According to DD-PBE0 on HSE06 geometries, the Hf-Sc pair (HfAl–ScAl) in wurtzite AlN (P6$_{3}$mc, #186) (charge 0, spin 1/2, about C1 symmetry, nucleus: Al with 4 N at 1.88 to 1.89 Å, 5.32 Å from the atom with the most spin) has an aluminum-27 nuclear quadrupole coupling eQV_zz/h of 1.80 MHz and a ∫(ρ↑ − ρ↓) dV over the atom's Voronoi cell of 0.005 electrons.